Simulation summary

crystal  space group  system  method  remark  result
Pb2Mg6Se4Te3S  Fmm2  -3% biaxial strain in the (001) plane  DFT (PBEsol)  -  E$_{strained}$ − E$_{unstrained}$ 5.271 meV/atom; mean in-plane stress (negative in compression) -0.942 GPa
ReSTe  F$\bar{4}$3m, no. 216  +3% uniaxial strain along [110], other dimensions held  DFT (r2SCAN)  -  E$_{strained}$ − E$_{unstrained}$ 8.361 meV/atom; σ (uniaxial, tension positive) 3.921 GPa
Ag$_3$Pd$_3$InSb  Imm2, no. 44  +1.2% biaxial strain in the (010) plane  PET-OMat-S (machine-learned potential)  -  E$_{strained}$ − E$_{unstrained}$ 2.287 meV/atom; mean in-plane stress (negative in compression) 1.661 GPa
PbSnSe$_2$  Amm2, no. 38  -1% uniaxial strain along [010]  r²SCAN+rVV10  -  E$_{strained}$ − E$_{unstrained}$ 0.527 meV/atom; σ (uniaxial, tension positive) -0.600 GPa
A15 V$_3$Au  -  +0.5% uniaxial strain along [001]  CHGNet 0.3.0 (machine-learned potential)  -  E$_{strained}$ − E$_{unstrained}$ 0.104 meV/atom; σ (uniaxial, tension positive) 0.562 GPa
BaSr3Pt4Te4  C2/m  +1% uniaxial strain along [010], other dimensions held  r²SCAN+D3(BJ)-ATM  -  E$_{strained}$ − E$_{unstrained}$ 1.138 meV/atom; σ (uniaxial, tension positive) 1.375 GPa
Ta$_2$Nb$_2$VC$_5$  R3m, no. 160  +0.75% biaxial strain in the (0001) plane  DFT (PBEsol)  doubtful  E$_{strained}$ − E$_{unstrained}$ 2.089 meV/atom
PtAlIn  P4/nmm, no. 129  +1.5% uniaxial strain along [100]  SevenNet-0 (machine-learned potential)  -  E$_{strained}$ − E$_{unstrained}$ 1.012 meV/atom; σ (uniaxial, tension positive) 1.112 GPa
Ag6SnSO8  I41/amd  +2% biaxial strain in the (110) plane, other dimensions held  DFT (PBEsol)  -  E$_{strained}$ − E$_{unstrained}$ 4.641 meV/atom; mean in-plane stress (negative in compression) 2.886 GPa
Fe$_2$Pt$_3$Pd$_7$  C2/m, no. 12  +3.6% shear strain between [010] and [100]  MACE-MPA-0 (machine-learned potential)  -  E$_{strained}$ − E$_{unstrained}$ 5.120 meV/atom; shear stress 3.021 GPa
ruthenium (Ru)  -  +1.6% biaxial strain in the (0001) plane, other dimensions held  EAM (force field)  -  E$_{strained}$ − E$_{unstrained}$ 6.137 meV/atom; mean in-plane stress (negative in compression) 3.755 GPa
weberite-type La$_3$NbO$_7$  Pnma, no. 62  +1.2% biaxial strain in the (100) plane  DFT (r2SCAN)  -  E$_{strained}$ − E$_{unstrained}$ 2.722 meV/atom; mean in-plane stress (negative in compression) 2.373 GPa
Co$_5$Ni$_2$Si$_2$Ge$_2$  P3m1, no. 156  +1% uniaxial strain along [11-20]  MACE-MPA-0 (machine-learned potential)  -  E$_{strained}$ − E$_{unstrained}$ 0.609 meV/atom; σ (uniaxial, tension positive) 1.671 GPa
La$_4$PSbAs$_2$  Cmmm, no. 65  -2.25% biaxial strain in the (001) plane, other dimensions held  CHGNet 0.3.0 (machine-learned potential)  -  E$_{strained}$ − E$_{unstrained}$ 13.98 meV/atom; mean in-plane stress (negative in compression) -3.509 GPa
Mo$_2$As$_3$  C2/m, no. 12  -1% uniaxial strain along [001]  CHGNet 0.3.0 (machine-learned potential)  -  E$_{strained}$ − E$_{unstrained}$ 0.416 meV/atom; σ (uniaxial, tension positive) -0.686 GPa
GeSi$_2$O$_6$  C222, no. 21  -0.8% biaxial strain in the (001) plane  rigid-ion Morse (force field)  -  E$_{strained}$ − E$_{unstrained}$ 0.782 meV/atom; mean in-plane stress (negative in compression) -1.057 GPa
MgScAl$_6$  P4/mmm, no. 123  +1% biaxial strain in the (001) plane  revTPSS  doubtful  E$_{strained}$ − E$_{unstrained}$ 1.805 meV/atom
BaAg$_2$SiSe$_2$Te$_2$  Fmm2, no. 42  +2% uniaxial strain along [001]  DFT (r2SCAN)  -  E$_{strained}$ − E$_{unstrained}$ 0.782 meV/atom; σ (uniaxial, tension positive) 0.447 GPa
In5GaAs2Sb4  Cm  +1% biaxial strain in the (010) plane  PET-OMat-S (machine-learned potential)  -  E$_{strained}$ − E$_{unstrained}$ 1.678 meV/atom; mean in-plane stress (negative in compression) 0.801 GPa
ReMoVSe5Te  Cm  +5.4% shear strain between [010] and [100]  rev-vdW-DF2  -  E$_{strained}$ − E$_{unstrained}$ 5.103 meV/atom; shear stress 1.422 GPa
CuH  P63mc  +2.4% biaxial strain in the (0001) plane, other dimensions held  SevenNet-l3i5+D3(BJ) (machine-learned potential)  -  E$_{strained}$ − E$_{unstrained}$ 8.398 meV/atom; mean in-plane stress (negative in compression) 6.822 GPa
SrLaPt$_2$P$_2$  P$\bar{3}$m1, no. 164  +2% biaxial strain in the (0001) plane  DFT (r2SCAN)  doubtful  E$_{strained}$ − E$_{unstrained}$ 14.17 meV/atom
Ga$_5$AlAs$_4$Sb$_2$  P3m1, no. 156  +1.2% biaxial strain in the (0001) plane  DFT (PBEsol)  -  E$_{strained}$ − E$_{unstrained}$ 2.868 meV/atom; mean in-plane stress (negative in compression) 1.642 GPa
CsRbLi$_2$Br$_4$  Imm2, no. 44  +2.4% shear strain between [100] and [010]  DFT (r2SCAN)  -  E$_{strained}$ − E$_{unstrained}$ 0.325 meV/atom; shear stress 0.134 GPa